formula  method  remark  result
surface dissociation step O₂(ad) → 2 O(ad) on tungsten(110)  rev-vdW-DF2  this method missed its lab check; it probably has a faster way to split; the saddle is mainly another motion than the bond's breaking  activation barrier from the adsorbed reactant 0.11 eV; energy of the transition state relative to the gas-phase reactant -1.51 eV
Mo(NH₃)Br₄* dissociation to Mo(NH₃)Br₃* and Br* on the Mo/N termination of β-Mo₂N(001)  r²SCAN+rVV10//rev-vdW-DF2  the same calculation in rev-vdW-DF2 missed its lab check; may include the slab's own magnetism; further bonds break past the saddle  activation barrier from the adsorbed reactant 0.34 eV
scission of surface-bound Al(C₂H₅)₂ into surface-bound Al(C₂H₅) and C₂H₅ on the Al/Ir termination of IrAl(110)  optB88-vdW//rev-vdW-DF2  the same calculation in rev-vdW-DF2 missed its lab check  activation barrier from the adsorbed reactant 0.34 eV
detachment of CH₂ from surface-bound Hf(CH₂), with both CH₂ and Hf staying adsorbed, on Hf/N-terminated HfN(100)  rev-vdW-DF2  this method missed its lab check; the program warned about an electronic state  activation barrier from the adsorbed reactant 2.03 eV
on Ni(111), the step Ni(CH₃NC(CH₃)NCH₂)(a) → Ni(a) + CH₃NC(CH₃)NCH₂(a)  RPBE//rev-vdW-DF2  -  activation barrier from the adsorbed reactant 0.72 eV
SiFI3* ⟶ SiI3* + F* at the Si-terminated (011) facet of PtSi (lattice constants b < a < c)  optB88-vdW//rev-vdW-DF2  the same calculation in rev-vdW-DF2 missed its lab check; a pose with a barely broken bond is lower; the path may rise further; only an estimate, as no saddle converged; further bonds break past the saddle  activation barrier from the adsorbed reactant 0.18 eV
elementary step AlH₂(N(CH₃)₃)* → AlH(N(CH₃)₃)* + H* over the Al/Ni-terminated NiAl(110) slab  RPBE//rev-vdW-DF2  -  activation barrier from the adsorbed reactant 0.16 eV
the reaction RhH* → Rh* + H* on Si-terminated MnP-type RhSi(011) (axes b < a < c)  rev-vdW-DF2  this method missed its lab check  activation barrier from the adsorbed reactant 0.64 eV
reaction RuCp2* → Ru(Cp)* + (Cp)* on Ru(10-15)  rev-vdW-DF2  this method missed its lab check; DFT didn't follow the whole path  activation barrier from the adsorbed reactant 0.09 eV; energy of the transition state relative to the gas-phase reactant -3.34 eV
the reaction SiIOCH(CH2N(CH3)2)(CH3)* → SiOCH(CH2N(CH3)2)(CH3)* + I* on Ni-terminated δ-Ni2Si(100) (axes b < a < c)  r²SCAN+rVV10//rev-vdW-DF2  the same calculation in rev-vdW-DF2 missed its lab check; the saddle is mainly another motion than the bond's breaking  activation barrier from the adsorbed reactant 0.16 eV
surface reaction TiHI₃* → TiI₃* + H* on the Al-terminated γ-TiAl(110) surface  r²SCAN+rVV10//rev-vdW-DF2  the same calculation in rev-vdW-DF2 missed its lab check; the energy of spin polarization is rev-vdW-DF2's; the slab's lower magnetic state isn't used  activation barrier from the adsorbed reactant 0.34 eV
the reaction SiH2Cl* → SiH2* + Cl* on Rh(211)  rev-vdW-DF2  this method missed its lab check; a bond is so stretched that an adsorbate may be little more than its pieces  activation barrier from the adsorbed reactant 0.04 eV
splitting of surface-bound HF into adsorbed fluorine and hydrogen atoms on Mo(321)  rev-vdW-DF2  this method missed its lab check  activation barrier from the adsorbed reactant 0.11 eV; energy of the transition state relative to the gas-phase reactant -0.45 eV
CNH(a) → NH(a) + C(a), Al₃Sc(111), Al/Sc termination  rev-vdW-DF2  this method missed its lab check  activation barrier from the adsorbed reactant 0.31 eV
scission of surface-bound CH₂NH into surface-bound CH₂ and NH on Ir(111)  rev-vdW-DF2  this method missed its lab check  activation barrier from the adsorbed reactant 1.43 eV; energy of the transition state relative to the gas-phase reactant -0.48 eV
elementary step CH₂CHCH* → C₂H₂* + CH₂* on Si-terminated IrSi(011) (b < a < c setting)  RPBE//rev-vdW-DF2  -  activation barrier from the adsorbed reactant 1.59 eV